Calculated properties

Within a test of r2SCAN's magnetic order (no splitting calculated), La3LiMnSb4 [I212121] is found to have an average altermagnetic spin splitting (HSE06) of 0.000 eV.

Within a test of r2SCAN+U's magnetic order (no splitting calculated), O3SbV [Pnma] is found to have an average altermagnetic spin splitting (HSE06) of 0.000 eV.